ωB97M-V//ωB97X-D3(BJ) run on gas-phase dissociative ionization e⁻ + Pd(NH2)(acac) → Pd(acac) + NH2⁺ + 2 e⁻, acac: acetylacetonato (remark: not checked against measurements) finished: thermodynamic threshold energy at 0 K = 13.17 eV
ωB97M-V//ωB97X-D3(BJ) run on gas-phase dissociative ionization e⁻ + SiF3(SMe) → SiF3 + SMe⁺ (rearranged) + 2 e⁻ (remark: not checked against measurements) finished: thermodynamic threshold energy at 0 K = 11.92 eV